Calculated properties

Crystal & Space group & Case & Method & Remark & Result \\
\hline
second transition state in the aqueous oxidation of the Si-Si bond of SiHF-Si on an edge of a ten-atom cage cut from silicon and capped with H, as on a (100) face (a cluster model of silicon) by peracetic acid & - & 3 further explicit waters, etchant at 1 mol/L, multistep oxidation; at this point: Si-O forms, Si-Si breaks, O-O breaks and 2 H transfers & B3LYP-D4/C-PCM & a structure keeps a stray imaginary mode & Si–Si_LG distance (LG: leaving group) 2.450 angstrom; imaginary frequency magnitude 479 cm⁻¹ \\
reaction Cu(hfac)* → Cu(CF3C(O)CC(CF3)O)* + H* on Al-terminated θ-CuAl2(001) & - & hfac: hexafluoroacetylacetonate & harmonic transition-state theory on RPBE//rev-vdW-DF2 & the barrier may be too low, as DFT didn't follow the whole path & base-10 logarithm of the forward reaction rate constant in s⁻¹ at 200 °C -7.9; base-10 logarithm of the forward reaction rate constant in s⁻¹ at 300 °C -4.1; base-10 logarithm of the forward reaction rate constant in s⁻¹ at 400 °C -1.4; log10 of the site-normalized backward rate constant in s⁻¹ at unit coverages, 300 °C 1.5 \\
gaseous GeClBr2 & - & name: dibromochlorogermyl radical & binary-encounter-Bethe (BEB) theory on Hartree-Fock orbitals with an ωB97M-V threshold & not checked against measurements & peak value of the total electron ionisation cross-section Q$_{ion}$ 13.7 Å²; electron ionization (EI) cross-section peak energy 64 eV \\
reaction NbH2(Cp)* → NbH2* + (Cp)* on Si-terminated NbSi2(10-12) & - & - & harmonic transition-state theory on rev-vdW-DF2 & this method missed its lab check on barriers; the surface itself rearranges; the path may rise further; only an estimate, as no saddle converged; further bonds break past the saddle & base-10 logarithm of the forward reaction rate constant in s⁻¹ at 200 °C -21.5; base-10 logarithm of the forward reaction rate constant in s⁻¹ at 300 °C -15.6; base-10 logarithm of the forward reaction rate constant in s⁻¹ at 400 °C -11.4; log10 of the site-normalized backward rate constant in s⁻¹ at unit coverages, 300 °C 0.3 \\
YAG (Y3Al5O12) & Ia-3d & Na on Al's site, on the 16a site with 6 O neighbours at a mean 1.92 Å & DD-RSH-CAM & this charge state isn't settled & shortest Na–O bond length, q = +2 2.04 angstrom; displacement of Na from the lattice site in charge state +2 0.58 angstrom; shortest Na–O bond length, q = 0 2.09 angstrom; displacement of Na from the lattice site in charge state 0 0.28 angstrom; shortest Na–O bond length, q = -1 2.16 angstrom; displacement of Na from the lattice site in charge state -1 0.08 angstrom \\
amorphous InGaZnO$_4$ & - & H atom (neighbours Zn at 1.75 Å (which has 4 O); nearest O at 2.52 and 2.56 Å) with the most spin in its sphere at interstitial H (charge 0; as H on metal; nearest metals Zn at 1.8 Å, Zn at 2.3 Å, In at 3.2 Å, Ga at 3.2 Å and In at 3.3 Å) & LAK on r2SCAN geometries & a learned potential made the glass; the structure isn't a minimum in HSE06; this form is never the stable one in HSE06 & A$_{iso}$(¹H) 1027 MHz; principal value of A(¹H) with the smallest magnitude 1025 MHz; principal ¹H hyperfine coupling constant of intermediate magnitude 1028 MHz; A$_{max}$(¹H) (hyperfine principal value of largest magnitude) 1029 MHz \\
In-Ga-Zn oxide (amorphous, 1:3:2 metal atomic ratio) & - & O atom (neighbours Ga at 1.90 Å (which has 4 O), Ga at 2.04 Å (5 O), Zn at 2.05 Å (4 O); 2.38 Å from the defect) at an O vacancy (charge +2; the missing O was bonded to 2 In, 1 Ga and 1 Zn; nearest metals In at 2.1 Å, Ga at 2.2 Å, Zn at 2.5 Å, Zn at 3.6 Å and In at 3.6 Å) & HSE06 on r2SCAN geometries & such values missed their lab check; a learned potential made the glass & ¹⁷O QCC (C_Q) -4.14 MHz; quadrupole asymmetry parameter η 0.53 \\
wet-etch step in which HF and H$_3$O⁺ in water jointly break the Al-O bond of the Al$_2$O$_3$ cluster model Al(OH)F(H$_2$O)-OAl(OH)$_2$(H$_2$O) & - & 3 further explicit waters, etchant at 1 mol/L, its parts already together, a path on which the metal first binds the new group & LC-ωPBE-D3(BJ)/SMD//B3LYP-D4 & this method missed its lab check; includes the metal's uptake of water; the metal may hold too few waters; forms with a further bridge, which can be much lower, were left out & ΔG$_{RC}$ relative to isolated reactants (T = 25 °C) -78.4 kJ mol⁻¹; Gibbs free energy difference ΔG at 25 °C of transition state 1 (Al-F formation accompanied by H transfer) with respect to the sum of the isolated reactants -25.6 kJ mol⁻¹; G$_{rel}$ of the intermediate after coordination of a new non-water ligand to the metal and before bond cleavage (25 °C, reference: separated reactants) -89.8 kJ mol⁻¹; Gibbs energy at 25 °C of the second transition state, where the aluminum–oxygen bond breaks, referenced to infinitely separated reactants -38.3 kJ mol⁻¹; G(product complex) − G(separated reactants) at 25 °C -66.0 kJ mol⁻¹ \\
adsorbate-free β-Si$_3$N$_4$(0001) & - & C atom (bonded to 3 H and Al) of intact adsorbed AlMe3, coverage 0.67 per nm² & PBEsol ΔSCF on r2SCAN+rVV10 geometries & its lab check passed, but had no case like this; the surface is metastable, as it has a lower form; at best metastable, as a reacted form is lower & carbon 1s ionisation energy referred to the adsorbate-free surface's vacuum level after calibration against a single measured line 290.38 eV \\
FeB-type YPt & Pnma & r2SCAN structure, axes b < c < a & DFT (r2SCAN) & - & Sharvin conductance per unit area through the (111) plane 0.466 ×10¹⁵ S/m² \\
In-Ga-Zn oxide (amorphous, 5:1:6 metal atomic ratio) & - & Zn atom (neighbours O at 1.97, 2.00 and 2.07 Å; nearest metal Zn at 2.86 Å; 1.85 Å from the defect) at an O vacancy (charge +1; the missing O was bonded to 4 Zn; nearest metals Zn at 1.8 Å, Zn at 1.8 Å, Zn at 1.9 Å, Zn at 2.1 Å and Ga at 3.4 Å) & DFT (r2SCAN) & not checked against measurements; a learned potential made the glass; it may ionize in a larger cell; the isotropic part lacks core polarization; this form is never the stable one in HSE06 & isotropic ⁶⁷Zn hyperfine coupling constant 92.0 MHz; ⁶⁷Zn hyperfine coupling A$_{xx}$ (smallest-magnitude principal value) 86.0 MHz; intermediate-magnitude ⁶⁷Zn A-tensor principal component 90.0 MHz; ⁶⁷Zn hyperfine principal value (largest in magnitude) 101 MHz \\
gaseous GaH2(NH2) & - & name: amidodihydridogallium & ωB97X-D3(BJ) & - & charge on the Ga atom from Hirshfeld population analysis (HPA) 0.42 e; partial charge (Hirshfeld) per terminal H on the central Ga -0.12 e; Hirshfeld charge on the NH2 ligand -0.17 e \\
wurtzite gallium mononitride & P6$_3$mc & Rh$_\text{i}$, net spin 2 μB at charge +1 and 1 μB at charge 0 & hybrid DFT (HSE06) & one vibration describes it poorly; from an extrapolated curve; such barriers missed their lab check, and real ones can be far lower & classical hole capture barrier at charge 0 from the configuration coordinate diagram 1.29 eV \\
the reaction Ir(CH2CHCH2)(CH2CHCH)* → Ir(CH2CHCH2)* + CH2CHCH* on Ir(211) & - & - & rev-vdW-DF2 & this method puts whole depositions too far uphill & reaction energy at infinite separation of the adsorbed species -0.39 eV \\
clean (001) face of TiSi$_2$ in the C54 structure & - & C atom (bonded to 3 H and N; one of 2 alike) of intact adsorbed HNMe2, coverage 0.64 per nm² & RPBE ΔSCF on r2SCAN+rVV10 geometries & its lab check passed, but had no case like this; the thin slab distorts; the surface is metastable, as it has a lower form & binding energy E$_b$ of the carbon 1s level with respect to the Fermi energy after calibration to one experimental line 286.41 eV \\
P6_3mc GaN with a substitutional O_N concentration of 6.1×10²⁰ cm⁻³ (1.39% of N sites) & - & periodic array of neutral dopants, at the undoped r2SCAN lattice, no spin-orbit coupling & LAK on r2SCAN geometries & not checked against measurements & ε$_F$ − ε$_c$ 0.905 eV \\
cubic diamond (carbon) & - & La$_\text{C}$, charge -1, no free-carrier scattering & HSE06 (partly with r2SCAN force constants) + T-matrix and Boltzmann transport & the same calculation in r2SCAN missed its lab check on dopants that give free carriers; from a small supercell, whose images affect the defect strongly & lattice heat conductivity for 1 × 10¹⁷ defects per cubic centimetre at 300 K 2590 W m-1 K-1; κ$_{ph}$ (T = 300 K, n$_{def}$ = 1 × 10¹⁸ cm⁻³) 2400 W m-1 K-1; lattice heat conductivity for 1 × 10¹⁹ defects per cubic centimeter at 300 K 1490 W m-1 K-1; lattice thermal conductivity κ$_L$ (300 K, 1e20 defects/cm³) 414 W m-1 K-1 \\
Pt single atom + V_S(top) + V_S(bottom), same column, in free-standing 1H-TaS$_2$ monolayer & - & where it lands & rev-vdW-DF2 & - & net Bader charge of Pt -0.84 e; Hirshfeld magnetic moment of Pt 0.00 μ_B; total magnetisation 0 μ_B; minimum Pt–Ta distance 2.53 angstrom \\
amorphous indium-gallium oxide (2:1 In:Ga) & - & O atom (bonded to 2 In and 1 Ga at 1.84 to 2.28 Å), defect-free, quenched sample 1 & HSE06 on r2SCAN geometries & such values missed their lab check; a learned potential made the glass & ¹⁷O QCC (C_Q) 4.17 MHz \\
gas-phase reaction Ru(EtCp)2 + C6H5OH → Ru(OC6H5)(EtCp) + EtCpH & - & second reactant: a molecular model of a phenolic hydroxyl; surface modeled: an oxidised carbon mask, or a resist; EtCpH: 1-ethylcyclopentadiene & ωB97M-V//ωB97X-D3(BJ) & - & Eckart κ(T) for the highest transition state at T = 100 °C 1; Eckart κ(T) for the highest transition state at T = 200 °C 1; Eckart κ(T) for the highest transition state at T = 300 °C 1; Eckart κ(T) for the highest transition state at T = 400 °C 1 \\
Ru vacancy on the Al/Ru-terminated (112) surface of Os$_2$Al$_3$-type Ru$_2$Al$_3$ & - & ideal cut, lowest-energy termination & RPBE + transition-state theory with r2SCAN vibrations & the same calculation in r2SCAN missed its lab check on pure metals' adatoms; a lower path may exist; this ideal face wouldn't be stable in equilibrium; uses lower magnetic states in which it wasn't relaxed & log10 of the defect diffusion coefficient in cm²/s at 300 °C perpendicular to [$\bar{1}$10] -30.6 \\
In-Ga-Zn oxide (amorphous, 3:1:2 metal atomic ratio) & - & Ga atom (bonded to 4 O; to 5 O without the defect; 3.07 Å from the defect) at an O vacancy holding two H (charge 0; as two H on metals; the missing O was bonded to 2 In and 1 Ga; nearest metals In at 1.8 Å, Ga at 2.1 Å, In at 2.4 Å, Ga at 3.1 Å and Zn at 3.4 Å) & LAK on r2SCAN geometries & such values missed their lab check; a learned potential made the glass; includes a lasting rearrangement of the glass & nuclear quadrupole coupling constant C_Q of ⁷¹Ga 18.6 MHz \\
tungsten hemiboride (W$_2$B) & I4/mcm & - & optB88-vdW//rev-vdW-DF2 & not checked against measurements & harmonic formation enthalpy at 298 K -0.230 eV per atom \\
the W adatom on Si-terminated W5Si3-type W5Si3(100) & - & ideal cut, lowest-energy termination & RPBE & not checked against measurements; may include the magnetism of the slab's underside; uses lower magnetic states in which it wasn't relaxed & effective formation energy with chemical potentials set by the stoichiometric bulk crystal at 300 °C 0.61 eV \\